ordered AlSb$_{0.75}$As$_{0.25}$ in P$\bar{4}$3m, tin substituting for antimony (SnSb), an ordered alloy by DD-RSH-CAM (remark: not converged with the cell's size; this method missed its lab check on levels) → ZPL energy for electron capture by the 0 charge state 1.05 eV, relaxation energy E$_{rel}$ (electron capture, initial charge 0) 0.17 eV, mean phonon energy ħω for electron capture at q = 0 33 meV, lower limit of the Huang-Rhys parameter for electron capture at q = 0 5.2, classical NMP barrier (e⁻ capture, initial charge state 0) 1.17 eV, peak photon energy emitted if electron capture by the 0 charge state is radiative 0.88 eV
ordered In$_{0.5}$Al$_{0.5}$P in P$\bar{4}$m2, interstitial silicon atom (Si$_{\mathrm{i}}$) by r²SCAN with HSE06 band edges (remark: a lower state may be missing) → ZPL energy for electron capture by the +1 charge state 1.30 eV, relaxation energy E$_{rel}$ (electron capture, initial charge +1) 0.55 eV, mean phonon energy ħω for electron capture at q = +1 26 meV, lower limit of the Huang-Rhys parameter for electron capture at q = +1 20.9, classical NMP barrier (e⁻ capture, initial charge state +1) 0.26 eV, emission bandwidth at 300 K for electron capture by a center of charge +1 0.41 eV
silicon carbodiimide nitride (Si$_{2}$CN$_{4}$) in Aea2, lanthanum substituting for carbon (LaC) by DD-RSH-CAM (remark: this method missed its lab check on levels) → ZPL energy for electron capture by the 0 charge state 3.77 eV, relaxation energy E$_{rel}$ (electron capture, initial charge 0) 1.76 eV, peak photon energy emitted if electron capture by the 0 charge state is radiative 2.01 eV, emission bandwidth at 300 K for electron capture by a center of charge 0 0.85 eV
Bi$_{3}$SbTe$_{6}$ in R$\bar{3}$m, interstitial molybdenum atom (Mo$_{\mathrm{i}}$), an ordered alloy by DD-RSH-CAM (remark: a lower state may be missing; this method missed its lab check on levels) → zero-phonon line energy E$_{ZPL}$ for capture of a hole by the defect with charge +2 0.40 eV, relaxation energy E$_{rel}$ (hole capture, initial charge +2) 0.11 eV, luminescence band maximum for radiative capture of a hole by the defect with charge +2 0.29 eV, full width at half maximum of the emission band at 300 K for hole capture at charge +2 0.18 eV